Simulation summary

Rb2Hf4Zr2C3O6 (P21/c) was studied in DFT (r2SCAN), where its modulus of elasticity in shear equals 50 GPa and its modulus of elasticity equals 130 GPa.
Bi2S (P-3m1) was studied in r²SCAN+rVV10, where its modulus of elasticity in shear equals 17 GPa and its modulus of elasticity equals 45 GPa.